TiAuAl (No. 187); rSCAN; average volume per atom 16.5 A^3/atom
Ca2PdAgP2 (P-6m2), on the lattice of Ca2PdCuP2; SCAN; mean density of states in a window of roughly ±0.2 eV centred on EF 0.156 states/eV per atom
InAl2P2Sb (No. 44); DFT-r2SCAN (remark: without LO-TO splitting); highest Γ-point phonon frequency 428 cm⁻¹
CsRbBr4 (C2/m); r2SCAN+SOC (remark: doubtful); harmonic mean of the directional hole effective masses 1.191 mₑ
InScGe2O7 (No. 5); DFT-r2SCAN; conduction-band effective mass 0.39 mₑ
Rb2K2SeS (No. 31), biaxially strained by +1% in the (010) plane, cell otherwise fixed; DFT-HSE06; theoretical Eg (direct) 3.002 eV
Nb3MoAl2C2 (P3m1); DFT-r2SCAN (remark: doubtful); phonon contribution to the c-axis resistivity at room temperature 126.2 uOhm cm
Mg3NbIr4 (No. 123); rev-vdW-DF2; mean density of states in a window of roughly ±0.2 eV centred on EF 0.226 states/eV per atom
HfPd2Al (No. 139); LDA (VWN) (remark: doubtful: it includes the strain energy of another functional's geometry); ΔE relative to Fm-3m 0.11 meV atom⁻¹
BaAu2HfSe3S (P1); BEEF-vdW; conduction-band effective mass 0.73 mₑ
Ta4CoSi (I422), -1.6% uniaxial strain along [110]; SG4; mean density of states in a window of roughly ±0.2 eV centred on EF 0.873 states/eV per atom; total energy per atom referenced to zero strain 3.935 meV atom⁻¹; uniaxial tensile stress (negative in compression) -5.162 GPa
FePtSi2 (No. 123); DFT-r2SCAN; average volume per atom 12.6 A^3/atom